Calculated properties

When the fluorine-on-oxygen substitutional defect in InGaZnO<sub>4</sub> (amorphous) (on the oxygen site formerly bound to gallium at 1.86 Å, indium at 2.17 Å and zinc at 2.18 and 2.19 Å) is calculated with DD-PBE0 (remark: a learned potential made the glass; not checked against measurements; one site in one model), the Fermi level, counted upwards from the conduction band minimum, at which the ion takes two electrons and parts into a neutral O vacancy and a distant ion (charge +1) is 0.18 eV.
When gaseous InMe(OEt) (name: ethoxo(methyl)indium) is calculated with binary-encounter-Bethe (BEB) theory on G0W0 levels//ωB97X-D3(BJ) (remark: not checked against measurements), the incident electron energy at maximum ionization cross section is 76 eV.
When a C atom (bonded to 3 H and C; one of 2 alike) of intact adsorbed AlMe2(OiPr) on bare (010) surface of NiSi (space group Pnma, b < a and b < c) (adsorbate coverage of 0.44 per nm²) is calculated with r2SCAN+rVV10 (remark: the thin slab distorts; the surface is metastable, as it has a lower form; at best metastable, as a reacted form is lower), the length of the C–H bond is 1.09 Å, the carbon–carbon bond length is 1.51 Å and the height h above the top non-H atom of the adsorbate-free slab is 3.1 Å.
We ran r2SCAN with semicore states on an O atom (bonded to 3 In and 1 Zn at 2.10 to 2.23 Å) in amorphous phase of In-Ga-Zn-O with 4:1:1 cation stoichiometry (pristine structure from quench run 5) (remark: such values missed their lab check; a learned potential made the glass) and found that its nuclear quadrupole coupling constant C_Q of ¹⁷O is -2.70 MHz.
When N on O's site next to N on O's site in rutile GeO2 (space group P42/mnm) (charge +1, spin 1/2, about C1 symmetry, nucleus: Ge with 5 O at 1.84 to 1.93 Å and 1 N at 1.93 Å, 1.93 Å from the atom with the most spin) is calculated with r2SCAN on HSE06 geometries (remark: this charge is never the stable one), the net spin within the atom's Voronoi cell is -0.006 electrons.
We ran RPBE on rescaled rev-vdW-DF2 geometries on B in-diffusion at hexagonal MoSi<sub>2</sub>(10-11) with Si termination (1.4 B/nm², most stable site at depth ≤ 2.15 Å → most stable site at 2.15–4.3 Å depth) (remark: not checked against measurements; the saddle leads to a state with a displaced host atom; not the effective barrier, as the route passes a lower minimum that would trap the atom) and found that its energy of the saddle point relative to the starting site, without zero-point energy is 1.26 eV.
When the reaction Ru(EtCp)* → Ru(cyclo[C(CH2CH2)CHCHCHCH])* + H* on Al/Ru-terminated RuAl(110) is calculated with harmonic transition-state theory on RPBE//rev-vdW-DF2, the log10 k<sub>fwd</sub> (s⁻¹) at 200 °C is 4.6, the log10 k<sub>fwd</sub> (s⁻¹) at 300 °C is 5.9, the log10 k<sub>fwd</sub> (s⁻¹) at 400 °C is 6.9 and the log10 of the reverse rate constant in s⁻¹ at 300 °C, per site at unit coverages is 9.6.
We ran rev-vdW-DF2 on the band of the Si-O stretch of OH bonded to Si (one mode per cell) at the reacting site after the step O-H* + Hf(NEt2)4 → O-Hf(NEt2)3* + HNEt2 on α-cristobalite SiO2(101) with 4.9 single silanols per nm² (1.6 nm² cell) (remark: not checked against measurements; the product may have lower forms) and found that its infrared band strength per cell for out-of-plane polarisation is 47 km/mol.